Calculated properties

Within RPBE on r²SCAN+rVV10 geometries, (001)-oriented polar orthorhombic HfO2 (space group Pca2_1) between short-circuited (0001)-oriented titanium electrodes (film thickness: 8 cation planes, electrodes: hcp Ti strained to the film, interfaces: abrupt, single domain, P reference: cubic fluorite) (remark: not checked against measurements) is found to have an electric field across the film thickness (negative when opposing the polarisation) of -1.4 MV/cm.
The etch step *TaO + *F → TaOF(g) (the Ta is an adatom, and takes F from the terrace) on Ta(110) with 0.8 F per nm² on its terrace (1.23 nm² cell) was studied in transition-state theory on r²SCAN+rVV10 (remark: not checked against measurements; a higher saddle may lie on the way; the products lie above the transition state), where its log10 k for crossing the barrier at 25 °C (k in s⁻¹) equals 6.6, its log10 k for crossing the barrier at 250 °C (k in s⁻¹) equals 9.0 and its log10 k for crossing the barrier at 600 °C (k in s⁻¹) equals 10.4.
SiH(CH3)3(ads) on Cl-precovered Ru(0001) with an Cl areal density of 5.9 × 10^14 cm⁻² (1.02 nm² surface supercell) was studied in r²SCAN+rVV10//rev-vdW-DF2 (remark: the same calculation in rev-vdW-DF2 missed its lab check on clean surfaces), where its binding energy to the surface (negative if bound) equals -0.86 eV.
Within DLPNO-CCSD(T)/CBS//B3LYP-D4 plus ωB97M-V/SMD solvation, the aqueous oxidation of the Si-H bond of SiF3-H by H2O2 with NH3 (3 further explicit waters, etchant at 1 mol/L, its parts already together, an alternative to the lowest path found, multistep oxidation) (remark: this method missed its lab check; rough, as a constrained structure stands in for a saddle) is found to have a maximum Gibbs energy rise from the reactants or any minimum to a later transition state at 25 °C of 64.4 kJ mol⁻¹.
A surface Zr atom (bonded to 6 O, and to F of the adsorbate; 0.8 Å below the adsorbate-free surface's top heavy atom) beside intact adsorbed HF on bare, unpassivated (-111) surface of the monoclinic polymorph of ZrO2 (adsorbate coverage of 0.75 per nm²) was studied in r²SCAN+rVV10 (remark: at best metastable, as a reacted form is lower), where its distance from Zr to its nearest bonded O neighbour equals 1.98 angstrom, its distance from Zr to its farthest bonded O neighbor equals 2.31 angstrom and its Zr–F bond length to the adsorbate equals 2.45 angstrom.
B3-type ZnO with Mn at 16.7% cation-site occupancy (σ = 0, single SQS configuration, Zn40Mn8O48) was studied in PBEsol (remark: not checked against measurements; a structure has almost no gap, so the k-mesh may be too coarse; an electronic state is unsure), where its ΔE vs. wurtzite (B4) equals 10.9 meV per formula unit.
Within r2SCAN, an O atom (bonded to 3 Ga; to 3 Ga and 1 Zn without the defect; 2.27 Å from the defect) at an O vacancy (charge +2; the missing O was bonded to 1 Ga and 3 Zn; nearest metals Zn at 2.2 Å, Ga at 2.3 Å, Zn at 2.5 Å, Zn at 2.6 Å and Ga at 3.1 Å) in amorphous 1:3:6 indium-gallium-zinc oxide (remark: such values missed their lab check; a learned potential made the glass; includes a lasting rearrangement of the glass) is found to have a ¹⁷O quadrupole coupling constant (C_Q) of 5.65 MHz and an EFG asymmetry parameter η of 0.36.
the aqueous oxidation of the Si-Si bond of SiH2F-SiH3 (a cluster model of silicon) by H2O2 with NH3 (3 further explicit waters, etchant at 1 mol/L, its parts already together, an alternative to the lowest path found, multistep oxidation) was studied in DLPNO-CCSD(T)/CBS//B3LYP-D4 plus ωB97M-V/SMD solvation (remark: this method missed its lab check), where its maximum Gibbs energy rise from the reactants or any minimum to a later transition state at 25 °C equals 37.0 kJ mol⁻¹.
the gas-phase protolysis ZrCl4 + (CH3)2NNH2 → Zr(CH3N(CH3)NH)Cl3 + HCl was studied in transition-state theory with Eckart tunneling on CCSD(T)//ωB97X-D3(BJ) (remark: the same calculation in ωB97M-V missed its lab check on rates; its basis overbinds saddles with such heavy atoms, so the barrier is probably too low), where its log10 k_HPL at 100 °C (k in cm³/molecule/s) equals -15.3, its log10 k_HPL at 200 °C (k in cm³/molecule/s) equals -15.2, its log10 k_HPL at 300 °C (k in cm³/molecule/s) equals -15.1 and its log10 k_HPL at 400 °C (k in cm³/molecule/s) equals -15.0.
A gain peak (mostly the O-H stretch of hydrogen-bonded OH bonded to Si) in the infrared difference spectrum (after less before, reacting groups only, field normal to the surface, 20 cm-1 line width) of the step O-HfCl3* + MeNH2 → O-HfCl2(NHMe)* + HCl (earlier: HfCl4 binds at O-H and loses Cl as HCl) on SiO2(101) (α-cristobalite, 4.9 single silanols/nm²) (1.6 nm² supercell) was studied in r²SCAN+rVV10 (remark: not checked against measurements; the product may have lower forms), where its gain in integrated IR intensity per cell, taken as that of one line of matching height equals 300 km/mol.
A neutral Al atom on Si's site in H-covered 3C-SiC(001)-2×1 (1.52 nm² cell) was studied in HSE06-D3(BJ)//r²SCAN+rVV10 (remark: r2SCAN+rVV10 missed its lab check; a carrier lies partly on the slab's underside; its electronic state is in doubt), where its layer-9-to-top-layer segregation energy, negative values favour segregation equals -0.45 eV, its E_seg(9→3), inter-row site, negative = favourable equals 0.15 eV, its segregation energy from the ninth to the third atomic layer (under a dimer row), negative if favourable equals -0.11 eV and its 9th-layer-to-top-layer segregation energy with that site's H lost as gas-phase ½ H2, negative meaning favourable equals -0.56 eV.
A B substitutional on Si adjacent to a missing Si atom in 3C-SiC (3C polytype, charge -1, spin 1, about Cs symmetry, nucleus: B with 4 C at 1.66 to 1.79 Å, part of the defect, 4.96 Å from the atom with the most spin) was studied in DD-PBE0 on HSE06 geometries (remark: the ground state is unsure; may be spin-contaminated), where its ¹¹B isotropic HFCC equals 5.74 MHz, its axial part b of the boron-11 hyperfine tensor (where A∥ = a + 2b) equals -0.54 MHz and its net spin within the atom's Voronoi cell equals 0.005 electrons.
Within HSE06, interstitial W in rock-salt PbSe (space group Fm-3m) (remark: this charge state isn't settled) is found to have a nearest-neighbour distance dNN of W (neighbour: Se), charge +4 of 2.44 angstrom and a nearest-neighbour distance dNN of W (neighbour: Se), charge +3 of 2.44 angstrom.
A Ga atom (neighbours O at 1.80, 1.82, 1.88 and 1.95 Å; nearest metal In at 2.98 Å; 2.46 Å from the defect) at interstitial H (charge +1; as a hydroxyl; nearest metals Ga at 2.5 Å, In at 2.6 Å, In at 2.7 Å, In at 2.8 Å and In at 2.8 Å) in amorphous 3:2:1 indium-gallium-zinc oxide was studied in r2SCAN (remark: such values missed their lab check; a learned potential made the glass; the sign means little, as η is near 1), where its ⁷¹Ga quadrupolar coupling constant C_Q equals 23.8 MHz and its EFG asymmetry parameter η equals 0.94.
Within rev-vdW-DF2, gaseous ZnC15H38N4Si2, the monomer of Zn2(C9H20N3)2(hmds)2 (C9H20N3 has SMILES CCN(CC)C(=[N-])N(CC)CC) (from the solid, SG P-1, 2 formula units in the primitive cell) is found to have a total dipole moment μ_tot of 2.72 D.
Ar migration by the interstitial mechanism in OsAl (space group Pm-3m) was studied in RPBE + harmonic transition-state theory on rescaled r²SCAN geometries and vibrations (remark: not checked against measurements; the small cell strains the interstitial, raising its energy; the small cell strains the saddle, raising its energy; most of the impurity would be trapped at vacancies, so a measured diffusivity would be lower), where its log10 of the diffusion coefficient in m²/s at 100 °C equals -14.2, its log10 of the diffusion coefficient in m²/s at 400 °C equals -11.1, its log10 of the diffusion coefficient in m²/s at 800 °C equals -9.6, its Arrhenius activation energy Ea of diffusion at 400 °C equals 0.52 eV and its log₁₀ of the diffusivity prefactor in m²/s at 400 °C equals -7.1.
Be on Ga's site next to Zn on Ga's site in β-Ga2O3 (space group C2/m) (in its lowest form at each charge) was studied in DD-r²SCAN (remark: not checked against measurements), where its (0/1-) CTL above the VBM equals 1.74 eV, its dε(0/-1)/dP, referenced to the VBM equals -22 meV/GPa and its d[EC − ε(0/-1)]/dP equals 67 meV/GPa.
Within rev-vdW-DF2, an ordered monolayer of the sulfonic acid C4H10O3S (R-SO3H → RSO3* + H*, R = butyl, H* on a surface anion) on bare (110)-oriented RuO2 surface (Γ = 5.1 molecules nm⁻², 2/cell) (remark: r2SCAN+rVV10's magnetism here may be an artefact; not every molecule is bonded to the surface; without spin, though the layer may be magnetic) is found to have a n(gauche) for the tail bonds of 0 per cell, a mean number of adsorbate–substrate bonds of 1 per molecule and a mean molecule–substrate oxygen–ruthenium bond distance of 2.08 angstrom.
A Ta substitutional on Hf in ordered Hf0.5Zr0.5O2 (space group Pc, No. 7) (total magnetic moment 1 μB for q = -2 and 0 μB for q = -3) was studied in DD-r²SCAN (remark: one charge is never the lowest (negative U); a lower electronic state was found; the host also self-traps holes; such values missed their lab check), where its emission FWHM at 0 K for hole capture in charge state -3 equals 0.38 eV.
Within LAK on r²SCAN geometries, an O atom (bonded to 2 In and 1 Ga at 1.84 to 2.11 Å) in amorphous In-Ga oxide (In:Ga = 1:1) (defect-free, quenched sample 7) (remark: such values missed their lab check; a learned potential made the glass) is found to have a ¹⁷O quadrupole coupling constant (C_Q) of 3.88 MHz.
The ligand transfer F* + SiCl4 → Cl* + SiFCl3, which hands Cl to a top In atom (originally bonded to 6 F; already with 1 Cl in place of as many F) on InF3(01-12) surface (surface unit cell of 1.17 nm²) was studied in rev-vdW-DF2//r²SCAN+rVV10 (remark: not checked against measurements; other bonds change too; the product has a lower form), where its ΔE (separated reactants → separated products) equals -0.06 eV and its desorption energy (E_des) of the gas-phase product equals 0.70 eV.
MgZnO2 (Pmc21) with 6.25% of the Zn sites occupied by Nb (1.3×10²¹ cm⁻³) (ordered alloy, periodic dopants in charge state q = 0, undoped lattice parameters from r2SCAN, w/o SOC) was studied in r2SCAN (remark: not checked against measurements), where its band velocity at the Fermi surface normalized to the undoped band's (corrected for the dopant array's band folding) equals 0.97, its spectral weight of the band crossing EF after unfolding equals 94 %, its site-projected band weight on Nb (Fermi surface) equals 3.0 % and its Fermi-surface band character from the original atom on the dopant site, before substitution equals 1.9 %.
Within r2SCAN, amorphous 1:1:2 indium-gallium-zinc oxide (defects: none) (remark: such values missed their lab check, which had only other elements; a learned potential made the glass) is found to have a mean absolute C_Q(¹¹⁵In), avg. of 8 quenched samples of 208 MHz, a mean absolute ¹¹⁵In quadrupolar coupling constant C_Q (minimum of 8 quenched samples) of 199 MHz, a ¹¹⁵In NMR quadrupolar coupling C_Q (mean absolute value, maximum over 8 melt-quench models) of 224 MHz and a 1σ sample-to-sample spread in the mean absolute ¹¹⁵In quadrupolar coupling constant C_Q across 8 quenched samples of 9 MHz.
Within HSE06, an Al substitutional on In adjacent to a N substitutional on O in c-In2O3 (charge +2, spin 1/2, on the In site with 6 O at a mean 2.19 Å, about C1 symmetry, nucleus: In with 6 O at 2.13 to 2.36 Å, 3.34 Å from the atom with the most spin) is found to have a quadrupolar coupling constant CQ of ¹¹⁵In of 196 MHz, an EFG asymmetry parameter η of 0.39, a net spin within the atom's Voronoi cell of 0.010 electrons, a s contribution to the site's PAW-sphere spin magnetisation of 0.003 electrons, an atomic p spin population ρp (PAW sphere) of 0.005 electrons and a d contribution to the site's PAW-sphere spin magnetisation of 0.003 electrons.